First-principles data

Task: estimate the harmonic transition-state theory on r²SCAN+rVV10//rev-vdW-DF2 result for CH3CHNCH3* → CH3CNCH3* + H* on Al/Sc-terminated Al3Sc(111) (remark: the same calculation in rev-vdW-DF2 missed its lab check on barriers).
Answer: log10 of the forward rate coefficient in s⁻¹ at 200 °C 8.4, log10 of the forward rate coefficient in s⁻¹ at 300 °C 9.2, log10 of the forward rate coefficient in s⁻¹ at 400 °C 9.8, log10(k_rev/s⁻¹) at 300 °C, per site at unit coverages 7.6 and log10 of the reaction probability per gas-surface collision at 300 °C 0.0

Q: What does DFT-PBEsol give for the (021) twin boundary in NiSi of MnP structure type (remark: not checked against measurements)?
A: The grain boundary formation energy is 1.197 J/m2.

Task: estimate the DFT-r2SCAN result for a Mo_In center in bixbyite indium(III) oxide (charge +3, on the In site with 6 O at 2.13 to 2.23 Å) (remark: such values missed their lab check).
Answer: initial-state chemical shift of the O 1s binding energy with respect to the defect-free host, averaged over 4 atoms located 1.9 Å from the center of the defect 2.25 eV, initial-state chemical shift of the O 1s binding energy with respect to the defect-free host, averaged over 2 atoms located 2.2 Å from the center of the defect 1.38 eV and initial-state chemical shift of the O 1s binding energy with respect to the defect-free host, averaged over 2 atoms located 3.8 Å from the center of the defect 1.10 eV

Task: estimate the ωB97X-D3(BJ) result for gaseous H2CN (name: methaniminyl radical).
Answer: harmonic frequency 1 of 6 (lowest to highest) 941 cm-1, harmonic frequency 2 of 6 (lowest to highest) 1013 cm-1, harmonic frequency 3 of 6 (lowest to highest) 1385 cm-1, harmonic frequency 4 of 6 (lowest to highest) 1755 cm-1, harmonic frequency 5 of 6 (lowest to highest) 3012 cm-1 and harmonic frequency 6 of 6 (lowest to highest) 3080 cm-1